First-principles data

DFT-PBE gives a nanosheet of ZrVSe4 a WF of 5.50 eV.
DFT-PBE predicts that a sheet of NbWS2Se2 (+1.6% biaxial strain in its plane) (remark: doubtful) has a WF of 5.46 eV.
DFT-r2SCAN predicts that a nanosheet of MoReS4 has a WF of 4.59 eV.
DFT-PBEsol gives a nanosheet of NbTaS2Te2 (remark: doubtful) a WF of 4.93 eV.
DFT-PBEsol predicts that a nanosheet of TiSSe (cell parameters taken from MoSSe) (remark: doubtful) has a WF of 5.66 eV.
DFT-PBE gives a nanosheet of SnHfSe4 (+2% uniaxial strain along the shortest lattice vector) a WF of 5.96 eV.
DFT-PBE predicts that a nanosheet of VSe2 (cell parameters taken from SnSe2) has a WF of 5.67 eV.
DFT-PBEsol predicts that a nanosheet of AlCuAsI (+2.4% in-plane biaxial strain) (remark: doubtful) has a WF of 4.39 eV.
DFT-r2SCAN predicts that a nanosheet of MoTiHfS6 (cell parameters taken from HfSnMoS6) has a WF of 6.16 eV.
DFT (LDA) gives a sheet of GeSc2Te4 (+1.2% biaxial strain in its plane) (remark: doubtful) a WF of 5.17 eV.
DFT-PBEsol predicts that a nanosheet of FeI2 (+2% uniaxial strain along the shortest lattice vector) has a WF of 4.90 eV.
DFT-r2SCAN predicts that a nanosheet of MgGaAlS4 (remark: doubtful) has a WF of 7.59 eV.
DFT-HSE06 gives a nanosheet of SnZrSe3Te (remark: doubtful: this k-mesh is coarse for a metal) a WF of 5.43 eV.
DFT-r2SCAN predicts that a nanosheet of RuBr3 has a WF of 5.72 eV.
DFT-PBEsol gives a nanosheet of WReS3Se (remark: doubtful) a WF of 4.45 eV.
DFT (LDA) predicts that a sheet of Nb2S3Se (remark: doubtful) has a WF of 6.08 eV.
DFT-PBEsol gives a sheet of HfSnS2Se2 (+1.5% uniaxial strain in its plane, at right angles to a shortest lattice vector) a WF of 5.85 eV.
DFT-PBE predicts that a sheet of ZrPbPBr (+1.6% biaxial strain in its plane) has a WF of 4.17 eV.
DFT-PBE predicts that a sheet of GeGaSbTe4 (remark: doubtful) has a WF of 4.98 eV.
DFT-r2SCAN gives a nanosheet of TaTe2 a WF of 4.47 eV.
DFT-PBE gives a sheet of TaS2 a WF of 5.02 eV.
DFT-PBEsol gives a nanosheet of TaScSe2Te2 a WF of 5.09 eV.
DFT-PBEsol gives a nanosheet of SnVSe4 (+1% uniaxial strain along the shortest lattice vector) a WF of 5.44 eV.
DFT-r2SCAN predicts that a nanosheet of WTe2 (+1.6% in-plane biaxial strain) has a WF of 4.63 eV.